Simulation summary

PBEsol gives NbO2 (space group Pnma) an enthalpy of formation of -2.48 eV/atom. In the lab, NbO2 (I41/a) shows a formation enthalpy of -799.3 kJ/mol (298 K). vdW-DF-cx predicts that In2GaB7N10 (space group P1) (remark: doubtful: it includes the strain energy of another functional's geometry) has a mixing energy relative to InGa₄N₅ and InB₄N₅ in the Cm structure of 52.80 meV per atom. PBEsol gives the neutral point defect V_{Ag} (next to 6 Ag and 6 Cu) in Ag-Cu compound Ag₅Cu₄ (space group #157) (27-atom cell) an average DOS within approximately ±0.4 eV of the Fermi level of 0.280 states/eV per atom. SevenNet-0 (machine-learned potential) predicts that the point defect Ni_{Ag} (site 7 of 8) in Au-Ag-In compound AuAg₈In₃ (space group #156) (1 in 32) has a substitutional energy of 0.47 eV. r2SCAN predicts that barium strontium bismuth oxide (BaSrBi₄O₁₂) (space group #12) has a calculated band-gap energy of 1.76 eV. r2SCAN gives the (112̄0) facet of YZr₃C₂S₂ (space group #156) (8.6 Å film) a mean nearest-neighbour distance of 2.341 Å, a film thickness measured between the outermost atomic centers of 7.498 Å and a smallest interatomic separation of 2.170 Å. r2SCAN gives the (1 0 0) facet of BaCuPS₄ (space group #82) (16.9 Å film) an ionization potential of 4.95 eV. r2SCAN gives a (100) thin film of Hf-Al compound Hf₃Al₂ (about 11 Å thick, with Sn for the outermost Al) an average DOS within approximately ±0.2 eV of the Fermi level of 0.814 states/eV per atom. HISS+SOC gives the (010) surface of LiSbS (space group P21/m) (15.2 Å film) (remark: doubtful) a work function φ of 4.40 eV. rMS-RPBEl gives a (112̄0) thin film of SrGeF (about 8 Å thick (on the ordered crystal's own axes)) an ionization potential of 3.11 eV. r2SCAN gives the (0001) surface of Sc4IrNi2 (space group R-3m) (21.5 Å film) a mean nearest-neighbour distance of 2.689 Å, a film thickness measured between the outermost atomic centers of 19.90 Å and a smallest interatomic separation of 2.653 Å. r2SCAN predicts that Cs₂HfBr₄ClI (space group #107) has a ΘD (elastic) of 114.2 K. r2SCAN+rVV10 predicts that the Y-Zn-Ga compound Y₃ZnGa₂ (space group #164) has an average DOS within approximately ±0.4 eV of the Fermi level of 0.507 states/eV per atom. MS-B86bl gives NbW₂S₃Se₃ (space group #156) an average DOS within approximately ±0.4 eV of the Fermi level of 0.256 states/eV per atom. PBEsol gives Y₂CoNi₃Si₃Ge (space group #115) an average DOS within approximately ±0.4 eV of the Fermi level of 0.553 states/eV per atom, a DOS spin polarization near EF of 0.59 %, a maximum local spin moment of 0.269 μ_B and a mixing energy relative to Y₂CoNi₃Ge₄ and Y₂CoNi₃Si₄ in the P4̄m2 structure of 8.760 meV per atom. r2SCAN predicts that the neutral point defect Agᵢ in Y-Au-Ag compound Y₄AuAg₃ (space group #123) (32-atom cell) has an average DOS within approximately ±0.4 eV of the Fermi level of 0.628 states/eV per atom. r2SCAN predicts that strontium iridium indium germanide (Sr₂Ir₄InGe₃) (space group #115) has an average DOS within approximately ±0.4 eV of the Fermi level of 0.417 states/eV per atom. r2SCAN predicts that the (001) surface of SrMgGe3 (space group Cmcm) (8.1 Å film) has a work function φ of 3.98 eV. r2SCAN gives the point defect Ga_{Zn} in Mg-Zn compound Mg₅Zn₄ (space group #139) (1 in 12) an a of 8.777 Å, a c of 4.213 Å, an average distance from the impurity site to the 12 nearest atoms of 2.919 Å and a volume change per atom of 0.481 %. vdW-DF-cx predicts that a neutral Sn vacancy (3-fold site) in Y4Ni2InSn4 (space group P-1) (33-atom cell, from the pure elements) (remark: doubtful: it includes the strain energy of another functional's geometry) has a formation energy E_f of 3.03 eV. vdW-DF-cx predicts that the (101̄0) facet of hafnium nitride (HfN) (space group #194) (8.1 Å film) (remark: doubtful: it includes the strain energy of another functional's geometry) has a surface formation energy of 2.65 J m-2. HSE06 gives the (100) surface of LaNiCuSi2 (space group P4/nmm) (4.1 Å film) an average DOS within approximately ±0.2 eV of the Fermi level of 0.294 states/eV per atom. HSE06 predicts that the Fe-Pt-Pd-Mn compound Fe₂Pt₂PdMn₃ (space group #12) has a calculated band-gap energy of 0.00 eV. r2SCAN gives the (0001) surface of TaMo6 (space group R-3m) (19.1 Å film) an average DOS within approximately ±0.2 eV of the Fermi level of 0.625 states/eV per atom.